First-principles data

1. splitting of HfCl(OH)2⁺ in vacuum into neutral HfCl(OH) and the OH cation: ωB97M-V//ωB97X-D3(BJ) (remark: not checked against measurements; the spin-orbit correction may lower a closed shell slightly too much) dissociation energy at 0 K 11.56 eV
2. the reaction MoO(OH)Br2* + H* → MoOBr2* + H2O* on Si-terminated Mo3Si(110): harmonic transition-state theory on RPBE//rev-vdW-DF2 log10 of the forward rate constant in s⁻¹ (200 °C, per site at unit coverages) 0.2, log10 of the forward rate constant in s⁻¹ (300 °C, per site at unit coverages) 2.6, log10 of the forward rate constant in s⁻¹ (400 °C, per site at unit coverages) 4.3, log10 of the backward rate constant in s⁻¹ (300 °C, per site at unit coverages) 2.4
3. near-interface Si dangling bond (back bonds: 2 Si, 1 O) in Al2O3 on Si(001), 0.6 Å into the Si from interface 2, the lower (001) face of Si against Al2O3, total charge +1, reaction: Si-H + H in a bond of the channel → bare Si + H2: HISS + transition-state theory with a kT/h prefactor (remark: one path at one site in one model; the same calculation in HSE06 missed its lab check) log10 of the zero-point-corrected forward rate per second (at 125 °C) -0.9, log10 of the zero-point-corrected forward rate per second (at 400 °C) 5.0, log10 of the zero-point-corrected reverse rate per second (at 125 °C) 1.5, log10 of the zero-point-corrected reverse rate per second (at 400 °C) 6.4
4. gas-phase reaction SiMe3F → SiMe2F + Me: ωB97M(2)//PBE0-D3(BJ) bond dissociation enthalpy at 298 K 404.2 kJ/mol
5. oxygen-deficient monoclinic HfO2 (P21/c) with Sr at a cation fraction of 6.25%, compensating vacancies at 3.12% of the oxygen positions and plane-by-plane dopant filling of contiguous cation planes normal to the polar cell's b axis, supercell of Hf30Sr2O62, σij = 0 for all components: GGA-PBEsol (remark: not checked against measurements) shortest edge of the pseudocubic cell 5.104 Å, middle edge of the pseudocubic cell 5.228 Å, longest edge of the pseudocubic cell 5.296 Å
6. amorphous HfO2 with 6.7 OH per nm², O atom (in C5HF6O2; bonded to C, and to Hf of the surface) of reacted hexafluoroacetylacetone (enol) (split into C5HF6O2 (on Hf) and H (on O)), coverage 0.84 per nm²: HSE06 ΔSCF on r2SCAN+rVV10 geometries (remark: its lab check passed, but had no case like this; one small patch, and a learned potential made the glass; other products may be lower) core-level O 1s binding energy (from the vacuum level of the adsorbate-free surface, calibrated to one measured line) 536.35 eV, core-level O 1s binding-energy shift (relative to the substrate's own line) 2.00 eV
7. gas-phase dissociative ionization e⁻ + GeMe2Et → GeMeEt + CH3⁺ + 2 e⁻: CCSD(T)//ωB97X-D3(BJ) (remark: not checked against measurements) thermochemical threshold energy at 0 K 11.87 eV
8. the aqueous cleavage of the Ge-O bond of Ge(OH)F2-OGe(OH)3 (a cluster model of GeO2) by F⁻, 3 further explicit waters, etchant at 1 mol/L, associative path: ωB97M-V/SMD//B3LYP-D4 (remark: this method missed its lab check) electronic energy of the third intermediate relative to the separated reactants (adduct) -121.3 kJ/mol, electronic energy of the fourth transition state relative to the separated reactants (Ge-O breaks) -115.7 kJ/mol, electronic energy of the product complex relative to the separated reactants -128.5 kJ/mol
9. amorphous In-Ga-Zn-O (In:Ga:Zn = 3:1:1), Ga atom (neighbours O at 1.84, 1.86, 1.91, 1.99 and 2.13 Å; nearest metal Ga at 2.95 Å), sample 1, generated by quenching, no defect introduced: r²SCAN (remark: not checked against measurements; a learned potential made the glass) initial-state Ga 1s binding-energy shift (relative to its element's mean in the defect-free film) -0.19 eV
10. vapor-phase elimination of atomic F from NbFCl2 to give NbCl2: PBE0-D3(BJ)//ωB97X-D3(BJ) (remark: not checked against measurements) bond dissociation energy at 0 K 5.73 eV
11. monoclinic (P21/c) ZrO2 with Y on 12.5% of the cation sites and compensating vacancies on 3.12% of the O sites, with the dopants filling adjacent cation planes in turn, normal to the polar phase's a axis, supercell of Zr28Y4O62, σij = 0 for all components: HSE06 on r2SCAN+rVV10 geometries (remark: not checked against measurements; the polar phase is strongly distorted) energy relative to the polar Pca21 phase -41.4 meV per formula unit
12. gas-phase electron-impact dissociative ionization MoO2Cl2 + e⁻ → O⁺ + MoOCl2 + 2e⁻: ωB97M-V//ωB97X-D3(BJ) (remark: not checked against measurements) thermochemical threshold energy at 0 K 19.53 eV